First-principles data

Calculations on beta-elemental tin (space group I41/amd, no. 141) (under uniaxial strain of -1% in the [001] direction) with PBEsol yield a N(E) within ~0.2 eV of EF of 0.466 states/eV per atom, an average electron speed at the Fermi level of 12.94 10⁵ m/s, an E(ε) − E(0) of 0.661 meV per atom and a uniaxial stress (tension positive) of -0.854 GPa.